Calculated properties

Crystal, Space group, Case, Method, Remark, Result
alpha-Al₂O₃, R-3c, "palladium replacing aluminum, charge -2, spin 1/2, about C1 symmetry, nucleus: O with 3 Al at 1.80 to 1.92 Å and 1 Pd at 2.30 Å, 2.3 Å from the atom with the most spin", r²SCAN on HSE06 geometries, in a test radical the isotropic part was over 25% off the all-electron value, "isotropic hyperfine parameter a for ¹⁷O -53.6 MHz; axial component of the ¹⁷O hyperfine tensor, (A∥ − A_iso)/2 -11.3 MHz"
monoclinic ZrO2, P21/c, "Nb on Zr's site next to interstitial O, charge 0, spin 1/2, about C1 symmetry, nucleus: O with 3 Zr at 2.06 to 2.12 Å, 4.41 Å from the atom with the most spin", DD-PBE0 on HSE06 geometries, this charge is never the stable one, "isotropic hyperfine parameter a for ¹⁷O -5.38 MHz; axial component of the ¹⁷O hyperfine tensor, (A∥ − A_iso)/2 -3.20 MHz; ¹⁷O NQCC -0.80 MHz; N↑ − N↓ in the atom's Voronoi cell 0.018 electrons"
HfO2, Pca21, "Ta on Hf's site next to interstitial H, charge -1, spin 1/2, about C1 symmetry, nucleus: O with 3 Hf at 2.05 to 2.14 Å and 1 Ta at 2.73 Å, 2.73 Å from the atom with the most spin", r²SCAN on HSE06 geometries, the electron may be partly the host's own; in a test radical the isotropic part was over 25% off the all-electron value, "isotropic hyperfine parameter a for ¹⁷O -10.8 MHz; axial component of the ¹⁷O hyperfine tensor, (A∥ − A_iso)/2 -1.03 MHz"
cubic Y₂O₃, Ia-3, "pair made of germanium replacing yttrium and nitrogen replacing oxygen, charge -1, spin 1/2, on the Y site with 6 O at a mean 2.28 Å, about C1 symmetry, nucleus: O with 3 Y at 2.15 to 2.21 Å, 2.84 Å from the atom with the most spin", PBEsol on HSE06 geometries, this charge is never the stable one, "isotropic hyperfine parameter a for ¹⁷O -9.92 MHz; axial component of the ¹⁷O hyperfine tensor, (A∥ − A_iso)/2 -2.18 MHz; ¹⁷O NQCC 0.87 MHz; N↑ − N↓ in the atom's Voronoi cell 0.021 electrons"
ordered Hf₀.₅Zr₀.₅O₂, Pc, "manganese replacing hafnium, polar orthorhombic phase, Hf and Zr in alternate (001) planes, charge 0, spin 3/2, about C1 symmetry, nucleus: O with 1 Mn at 1.92 Å, 1 Hf at 2.23 Å and 1 Zr at 2.24 Å, 1.92 Å from the atom with the most spin", DFT-HSE06, -, "isotropic hyperfine parameter a for ¹⁷O 0.90 MHz; axial component of the ¹⁷O hyperfine tensor, (A∥ − A_iso)/2 5.24 MHz; ¹⁷O NQCC -5.51 MHz; quadrupole asymmetry parameter 0.52; N↑ − N↓ in the atom's Voronoi cell -0.004 electrons; site-projected net spin of s character (PAW sphere) -0.001 electrons"
β-Ga₂O₃, C2/m, "pair made of beryllium replacing gallium and indium replacing gallium, charge 0, spin 1/2, on the Ga site with 4 O at a mean 1.84 Å and the Ga site with 6 O at a mean 2.00 Å, about C1 symmetry, nucleus: O with 3 Ga at 1.85 to 1.94 Å, 2.77 Å from the atom with the most spin", DD-PBE0 on HSE06 geometries, -, "isotropic hyperfine parameter a for ¹⁷O -3.77 MHz; axial component of the ¹⁷O hyperfine tensor, (A∥ − A_iso)/2 -3.85 MHz; ¹⁷O NQCC 6.90 MHz; N↑ − N↓ in the atom's Voronoi cell 0.019 electrons"
α-quartz SiO₂, -, "pair made of hafnium replacing silicon and sodium at an interstitial site, charge 0, spin 1/2, about C1 symmetry, nucleus: O with 1 Si at 1.58 Å, 1 Hf at 2.01 Å and 1 Na at 2.12 Å, 2.01 Å from the atom with the most spin", DFT-HSE06, this charge is never the stable one, "isotropic hyperfine parameter a for ¹⁷O -37.5 MHz; axial component of the ¹⁷O hyperfine tensor, (A∥ − A_iso)/2 -2.45 MHz; ¹⁷O NQCC -3.48 MHz; quadrupole asymmetry parameter 0.12; N↑ − N↓ in the atom's Voronoi cell 0.047 electrons; site-projected net spin of s character (PAW sphere) 0.004 electrons"
GaP, -, "pair made of nitrogen replacing phosphorus and oxygen replacing phosphorus, charge 0, spin 1/2, about Cs symmetry, nucleus: O with 3 Ga at 1.98 to 2.00 Å, part of the defect, 3.08 Å from the atom with the most spin", r²SCAN on HSE06 geometries, in a test radical the isotropic part was over 25% off the all-electron value, "isotropic hyperfine parameter a for ¹⁷O -93.3 MHz; axial component of the ¹⁷O hyperfine tensor, (A∥ − A_iso)/2 -6.11 MHz"
hafnon (HfSiO₄), -, "pair made of fluorine replacing oxygen and fluorine replacing oxygen, charge +1, spin 1/2, about C2 symmetry, nucleus: O with 1 Si at 1.63 Å and 2 Hf at 2.19 to 2.24 Å, 1.63 Å from the atom with the most spin, mean of 2 alike", DFT-HSE06, this charge is never the stable one, "isotropic hyperfine parameter a for ¹⁷O -38.3 MHz; axial component of the ¹⁷O hyperfine tensor, (A∥ − A_iso)/2 -6.67 MHz; N↑ − N↓ in the atom's Voronoi cell 0.040 electrons; site-projected net spin of s character (PAW sphere) 0.004 electrons; p-orbital spin population in the atom's PAW sphere 0.028 electrons"
MgO, Fm-3m, "Fe on Mg's site, charge -1, spin 3/2, about D2h symmetry, nucleus: O with 5 Mg at 2.01 to 2.09 Å and 1 Fe at 2.22 Å, 2.22 Å from the atom with the most spin, mean of 2 alike", r²SCAN on HSE06 geometries, in a test radical the isotropic part was over 25% off the all-electron value, "isotropic hyperfine parameter a for ¹⁷O -11.5 MHz; axial component of the ¹⁷O hyperfine tensor, (A∥ − A_iso)/2 -1.48 MHz"